Simulation summary

LaPd3Ga9 in C2/m; DFT-r2SCAN; volume: 17 Å³/atom
MgHfF6 in R-3; DFT-r2SCAN; gap slope with pressure: 491 meV/GPa; theoretical gap slope with log volume: -3.67 eV; theoretical least direct gap slope with log volume: -3.67 eV; hydrostatic bulk modulus: 7.5 GPa